First-principles data

Compound & Space group & Method & Bulk modulus K [GPa] \\
\hline
SrZnSe$_{2}$O$_{6}$ & P2$_{1}$/c, no. 14 & r2SCAN & 32 \\
K$_{3}$AsSe$_{3}$ & P2$_{1}$3, no. 198 & r2SCAN & 15 \\
Nb$_{8}$EuO$_{14}$ & Pbam, no. 55 & r2SCAN & 192 \\
BiCdNa & Pnma, no. 62 & PBEsol & 30 \\
Mn$_{2}$Sb$_{2}$O$_{7}$ & Fd$\bar{3}$m, no. 227 & r2SCAN & 174 \\
PbBa$_{2}$B$_{6}$O$_{12}$ & R$\bar{3}$, no. 148 & r2SCAN & 50 \\
InSc$_{4}$Se$_{6}$ & Cmcm, no. 63 & r²SCAN+rVV10 & 52 \\
Ni$_{5}$Fe$_{3}$ & I4/mmm, no. 139 & r2SCAN & 203 \\
Ni$_{3}$CuO$_{6}$ & P$\bar{1}$, no. 2 & r2SCAN & 111 \\
Sn$_{2}$Au$_{7}$Cs$_{4}$ & R$\bar{3}$m, no. 166 & r2SCAN & 39 \\
Pd$_{2}$S$_{3}$ & Cmcm, no. 63 & r²SCAN+rVV10 & 38 \\
ScAsS & Pnma, no. 62 & r²SCAN+rVV10 & 99 \\
BaBS3 & P21/c & r2SCAN & 27 \\
Mg2CuZn & Fm-3m & r2SCAN & 68 \\
SnZrTe & P4/nmm, no. 129 & r²SCAN+rVV10 & 92 \\
GaCo$_{3}$Fe$_{2}$ & P$\bar{3}$m1, no. 164 & r2SCAN & 206 \\